DFT results

* Ge1 O4 Zr1 (I4₁/a): r²SCAN energy liberated by reaction with solid Al 4.09 eV per Al atom, first-step aluminum uptake by weight of starting material 15.8 %
* Hf3Rh2In3 (P-62m), species: Al, start: crystal: r²SCAN energy liberated by reaction with solid Al 0.68 eV per Al atom, first-step aluminum uptake by weight of starting material 10.8 %
* Ni2 O6 Sb1 Sc1 (R3): r²SCAN energy liberated by reaction with solid Al 5.15 eV per Al atom, first-step aluminum uptake by weight of starting material 3.5 %
* Al2 Au2 Nd1 (P4/nmm): r²SCAN energy liberated by reaction with solid Al 0.31 eV per Al atom, first-step aluminum uptake by weight of starting material 6.8 %
* Hf1 Mo1 N1 (P4/nmm): r²SCAN (remark: the crystal is unstable) energy liberated by reaction with solid Al 1.62 eV per Al atom
* Ca1 Cd2 (Imma): r²SCAN energy liberated by reaction with solid Al 0.11 eV per Al atom, first-step aluminum uptake by weight of starting material 6.8 %
* Ge2 La1 Mg6 (P4/mmm): r²SCAN (remark: the crystal is unstable) energy liberated by reaction with solid Al 0.32 eV per Al atom
* zircon (ZrSiO₄): r²SCAN energy liberated by reaction with solid Al 1.31 eV per Al atom, first-step aluminum uptake by weight of starting material 39.3 %